Computed values

- spinel trigermanium tetranitride, sulfur-on-nitrogen substitution, 1 in 16: PET-OMAD-S (machine-learned potential) substitution energy 1.8 eV
- MgZnO₂ [R3̄m], chlorine-on-oxygen substitution, 1 in 14: GGA-PBE calculated widest gap near the Fermi level 2.356 eV, calculated gap between filled and empty levels 0.000 eV [measured: Mg0.5Zn0.5O (alloy): band gap 4.5 eV (film)]
- Cd₃ZnSe₂Te₂ [P3m1], neutral cadmium antisite on the selenium site (next to 3 Cd and 1 Zn), 32-atom cell: r²SCAN (remark: doubtful) calculated gap between filled and empty levels 0.240 eV
- boron nitride [P6̄m2], freestanding sheet, 1 layer: revPBE ionization potential 5.7 eV
- titanium(IV) oxide(B), (110) slab, 10.7 Å film: GGA-PBE (remark: doubtful: it includes the strain energy of another functional's geometry) surface energy 0.6 J/m² [measured: TiO2 (rutile, P42/mnm): mean surface energy 2.2 J/m² (anhydrous surface)]
- Sb₂OTe₂ [C2/m], neutral oxygen vacancy, 30-atom cell, from the pure elements: r²SCAN (remark: doubtful: it includes the strain energy of another functional's geometry) formation energy 3.4 eV
- tellurium [Pm3̄m]: WC bulk modulus 59 GPa [measured: Te (P3121): bulk modulus 23 GPa (298 K)]
- RbKCu₂O₄ [Amm2], (010) slab, 7.0 Å film: PW91 ionization potential 3.6 eV
- Cd₃Te₂Se [Cm]: PBE+D3(BJ) formation energy -0.4 eV per atom
- CdZnTe2 [P3m1], neutral Cu interstitial, 36-atom cell: GGA-PBEsol calculated widest gap near the Fermi level 0.637 eV, calculated gap between filled and empty levels 0.000 eV
- PdAu [P2/m], (001) slab, 18.4 Å film: SevenNet-0 (machine-learned potential) surface energy 1.0 J/m²
- C1b MnPtSb, (110) slab, 11.0 Å film: GGA-PBE surface energy 1.0 J/m²
- NiPdSi₂ [Pmn2₁], (100) slab, 10.2 Å film: GGA-PBEsol surface energy 1.8 J/m²
- calcium ruthenium trioxide [Pnma], (100) slab, 5.5 Å film: GGA-PBEsol (remark: doubtful) density of states within about 0.2 eV of the Fermi level 0.730 states/eV per atom
- CoPtAl₂ [P2₁]: MACE-MPA-0 (machine-learned potential) formation energy -0.8 eV per atom
- rubidium hexafluorostannate(IV) [P3̄m1], (101̄0) slab, 10.7 Å film: RPBE (remark: doubtful: it includes the strain energy of another functional's geometry) surface energy 0.1 J/m²